Simulation summary

When an ultrathin sheet of Mo2 S4 Te2 W1 is calculated with rSCAN, the E_vac − E_CBM is 3.79 eV. We ran PBE on InAlAsBi (space group R3m) and found that its min. optical phonon freq. at Γ (imag. as negative) is 37.89 cm-1. We ran optB88-vdW on a neutral tin-on-germanium antisite defect in Ge1 Si5 Sn2 (space group P-42m, No. 111) (32-atom cell, from the pure elements) (remark: doubtful: it includes the strain energy of another functional's geometry) and found that its formation energy is 0.34 eV. When Bi1 Sc1 Se2 Te1 (space group R3m, No. 160) is calculated with LDA, the computed smallest direct gap is 0.682 eV. We ran HSE06 on the tin silicide SnSi2 (space group P3m1, No. 156) and found that its computed largest energy gap near the Fermi level is 0.603 eV and its computed gap between the highest occupied and lowest unoccupied levels is 0.603 eV. We ran PBE on the neutral copper interstitial in gallium aluminum arsenide Ga2AlAs3 (space group Cm, No. 8) (under -1.6% of biaxial strain in the (10-10) plane ({211} on the underlying cubic axes), 24-atom cell) and found that its largest atomic shift in the host crystal is 0.141 Å. When a (001)-oriented film of tungsten molybdenum silicide WMo2Si6 (about 10 Å thick ({100} on the underlying tetragonal axes), with Ta for the outermost Mo) is calculated with PBE, the density of electronic states g(E) within roughly 0.2 eV on either side of the Fermi level is 0.433 states/eV per atom. We ran PBEsol on the (001) facet of orthorhombic perovskite NaTaO3 (space group Pnma, No. 62) (8.2 Å film) and found that its E_vac − E_CBM is 3.90 eV. We ran PBEsol on the (11-20) facet of C1 Cd1 Si1 Te1 (space group P3m1, No. 156) (7.7 Å film) and found that its computed band gap is 0.41 eV. We ran PET-MAD-S 1.6 (machine-learned potential) on a neutral N vacancy (next to 2 W and 3 Zr) in ZrWN2 (space group P-6m2) (32-atom cell, from the pure elements) and found that its formation energy is 1.18 eV. When an ultrathin sheet of Cl1 Cr1 P1 (space group P3m1, No. 156) (4 layers) is calculated with rev-vdW-DF2, the largest single-site spin moment (m_max) is 2.357 μ_B. We ran PBE on the sodium silver chloride NaAgCl2 (space group P4/mmm, No. 123) and found that its harmonic mean of the directional hole effective masses is 0.666 m₀. We ran r2SCAN+rVV10 on a neutral platinum monovacancy in platinum arsenide PtAs2 (space group P-3m1, No. 164) (27-atom cell) and found that its density of electronic states g(E) within roughly 0.4 eV on either side of the Fermi level is 0.352 states/eV per atom. We ran MS2 on a neutral antimony monovacancy in a sheet of Sb2 Se2 Te1 (35-atom cell) (remark: doubtful) and found that its electron work function is 5.57 eV. When a neutral O vacancy (site 4 of 8) in HfTi3O8 (space group Cm) (36-atom cell, from the pure elements) is calculated with SevenNet-0 (machine-learned potential), the formation energy is 5.37 eV. When the (111) facet of bcc Mo (4.5 Å film) is calculated with BLYP (remark: doubtful), the density of electronic states g(E) within roughly 0.2 eV on either side of the Fermi level is 0.792 states/eV per atom.